First-principles data

* thorium diselenide (space group #189): rev-vdW-DF2 crystallographic density D$_x$ 8.55 g/cm^3, energy relative to the most stable decomposition products -64 meV per atom; vs expt.: ThSe2 (PbCl2 type, Pnma): density = 8.5 g/cm³ (X-ray density, X-ray diffraction)
* CsZnGaSe$_3$ (space group #38): r²SCAN crystallographic density D$_x$ 4.88 g/cm^3, energy relative to the most stable decomposition products 38 meV per atom, cohesive energy per atom 3.13 eV atom⁻¹
* NaBiBr2F2 (space group Pmma): PBE+D3 crystallographic density D$_x$ 5.91 g/cm^3
* Th$_2$PtGe$_2$ (space group #186): r²SCAN crystallographic density D$_x$ 10.91 g/cm^3, energy relative to the most stable decomposition products 17 meV per atom, cohesive energy per atom 6.12 eV atom⁻¹, N(E$_F$) 0.09 per eV per atom
* 2H-molybdenum sulfide selenide (space group #186): rev-vdW-DF2 crystallographic density D$_x$ 5.99 g/cm^3
* beta-NaFeO2-type lithium indium selenide: r2SCAN+rVV10 crystallographic density D$_x$ 4.48 g/cm^3, energy relative to the most stable decomposition products -54 meV per atom, cohesive energy per atom 3.44 eV atom⁻¹; vs expt.: density = 4.47 g/cm³ (orthorhombic)
* NdPO4 (space group P6222): r²SCAN crystallographic density D$_x$ 4.26 g/cm^3, energy relative to the most stable decomposition products 34 meV per atom; vs expt.: NdPO4 (monazite, P21/c): density = 5.43 g/cm³ (natural mineral, calculated from cell)
* rock salt strontia: r²SCAN crystallographic density D$_x$ 5.01 g/cm^3, energy relative to the most stable decomposition products -830 meV per atom, cohesive energy per atom 5.29 eV atom⁻¹; vs expt.: density = 4.9 g/cm³, cohesive energy = 239.8 kcal/mol (atomization energy per formula unit)
* Y$_2$PtP (space group #194): r²SCAN crystallographic density D$_x$ 7.15 g/cm^3, N(E$_F$) 0.529 per eV per atom
* LaBiOS2 (space group P4/nmm): rev-vdW-DF2 crystallographic density D$_x$ 6.23 g/cm^3, energy relative to the most stable decomposition products 1 meV per atom
* Cs$_3$LaCu$_2$Te$_4$ (space group #12): r2SCAN+rVV10 crystallographic density D$_x$ 5.11 g/cm^3, energy relative to the most stable decomposition products 8 meV per atom, cohesive energy per atom 3.62 eV atom⁻¹
* YHgPb (space group #139): r²SCAN crystallographic density D$_x$ 10.31 g/cm^3, cohesive energy per atom 2.93 eV atom⁻¹, N(E$_F$) 0.344 per eV per atom